Crystal, Symmetry, System, Theory, Remark, Result
"bare NiSi(010), in the setting Pnma, whose b is the shortest axis", -, "reacted RuCp2 (rearranged), coverage 0.89 per nm²", r2SCAN on r2SCAN+rVV10 geometries, "the thin slab distorts; the surface is metastable, as it has a lower form; other products may be lower", work function after adsorption 3.00 eV
CH3CHOH on the (111) surface of iridium precovered with 11.6 fluorine atoms per nm², -, 1.03 nm² cell, rev-vdW-DF2, -, total net Bader charge summed over the adsorbate atoms 0.28 e; ΔWF on adsorption -0.96 eV; top harmonic vibrational frequency of the adsorbed species 3030 cm⁻¹
Ag_Si defect in the topmost plane of the Si-terminated (011) surface of PtSi, -, axes b < a < c, rev-vdW-DF2, "run without spin, though it may be magnetic", Ag height above the topmost atoms of the clean surface 0.35 Å; off-center displacement of Ag 0.35 Å; r(Ag–nearest Pt) 2.74 Å; r(Ag–nearest Si) 2.81 Å; Bader effective charge of Ag 0.15 e; largest atomic displacement in the host lattice 0.18 Å
aqueous [Al(C6H5O7)(H2O)3], -, "octahedral, singlet, ligand bound by 1 alcohol O and 2 carboxyl O, protonated at carboxyl O; ligand, in any protonation state: citrate", B3LYP-D4/C-PCM with no outer waters, -, highest ν_harm 3814 cm⁻¹
Al(Me-amd)(CH3) adsorbed on Ru(10-15), -, "Me-amd: N,N'-dimethylacetamidinate", rev-vdW-DF2, "some starts fell apart, so it may be short-lived", "total net Bader charge summed over the adsorbate atoms 0.80 e; ΔWF on adsorption, 1.35 nm² per adsorbate -1.13 eV; top harmonic vibrational frequency of the adsorbed species 3057 cm⁻¹"
wurtzite AlN, P63mc, "Mn on Al's site, charge +2, 2 unpaired electrons, no free-carrier scattering, averaged over directions", r2SCAN + T-matrix and Boltzmann transport, this method missed its lab check on dopants that give free carriers; the defect's scattering is probably a little low; leaves out scattering by the defect's spin or reorientation, critical defect density nc for a 10% loss of lattice thermal conductivity (LTC) at 300 K 9.6e+18 cm⁻³; critical defect density nc for a 50% loss of lattice thermal conductivity (LTC) at 300 K 1.4e+20 cm⁻³
monoclinic hafnia, "P21/c, #14", "Ta_i, net spin 0 μB at charge +1 and 1 μB at charge 0", DFT (r2SCAN), the host also self-traps holes; such energies were too low in their lab check, "vertical transition energy for radiative hole capture, initial charge state 0 3.04 eV"
gaseous RuH2F2, -, name: difluorodihydridoruthenium, ωB97M-V//ωB97X-D3(BJ), -, proportion of Ru 4d character in the vertically ionised molecular orbital 97 %; RMS radius of the orbital vacated by vertical ionization 1.0 Å